Computed values

According to r²SCAN with spin–orbit coupling, n-type conduction in Bi₃AsS₃ (P2₁/m) (remark: The undoped crystal's own electrons and holes change the coefficient by 10 μV/K or more up to 10¹⁹ per cm³ at 300 K, up to 10¹⁹ at 600 K and up to 10²⁰ at 900 K, and the second set's often at heavier doping and lower temperature too. Those values, of which some even have their sign reversed, hang on the gap, and on giving electrons and holes the same relaxation time. r2SCAN usually makes a gap too narrow. HSE06 gives these bands a gap of 0.05 eV) has a thermoelectric power at 300 K and a carrier density of 1e+18 cm⁻³ of -4 μV K⁻¹, a thermoelectric power at 300 K and a carrier density of 1e+19 cm⁻³ of -109 μV K⁻¹ and a thermoelectric power at 300 K and a carrier density of 1e+20 cm⁻³ of -58 μV K⁻¹.
At the r²SCAN level, La₈O₈Te₃Se (P4/mmm) (for T = 300 K) shows a frequency at 50% cumulative lattice thermal conductivity for 100 nm grains of 80 cm-1 and a frequency at 90% cumulative lattice thermal conductivity for 100 nm grains of 349 cm-1.
At the r²SCAN+U level, Sr₂Mn₂O₅ (strontium manganese oxide) (Pbam) shows a phonon free energy at 50 K of 58 meV per atom, a phonon free energy at 100 K of 56 meV per atom, a phonon free energy at 200 K of 47 meV per atom, a phonon free energy at 298 K of 29 meV per atom, a phonon free energy at 600 K of -65 meV per atom and a phonon free energy at 1000 K of -245 meV per atom.
At the r²SCAN level, Mn₂VS₄ (manganese vanadium sulfide) (P-1) (for T = 300 K) shows a median MFP of heat-carrying phonons of 54 nm, a κ-weighted median phonon speed of 3.0 km/s and a median τph (heat carriers) of 16 ps.
At the r²SCAN+rVV10 level, Ba₂AgP (barium silver phosphide) (R-3m) shows a per-axis rms displacement of Ba atoms from equilibrium at 298 K of 0.129 Å, a per-axis rms displacement of Ag atoms from equilibrium at 298 K of 0.192 Å and a per-axis rms displacement of P atoms from equilibrium at 298 K of 0.132 Å.
According to r²SCAN with spin–orbit coupling, hole transport in CsSb₂S₄ (P-1) has a thermoelectric power at 900 K and a carrier density of 1e+18 cm⁻³ of 687 μV K⁻¹, a thermoelectric power at 900 K and a carrier density of 1e+19 cm⁻³ of 490 μV K⁻¹, a thermoelectric power at 900 K and a carrier density of 1e+20 cm⁻³ of 294 μV K⁻¹ and a thermoelectric power at 900 K and a carrier density of 1e+21 cm⁻³ of 114 μV K⁻¹.
According to r²SCAN, SrAl₄O₇ (strontium aluminum oxide) (Pmn2₁) has a maximum thickness-shear-mode (TSM) coupling coefficient k² of 14.0 %, a maximum e31,f of 0.37 C/m² and a largest energy harvesting figure of merit e31,f²/ε of 1.4 GPa.
According to r²SCAN, LaYO₂Te (I4mm) (for T = 300 K) has a median speed of heat-carrying phonons along the highest-κ direction of 2.0 km/s and a median lifetime of heat-carrying phonons along the direction of highest thermal conductivity of 4.6 ps.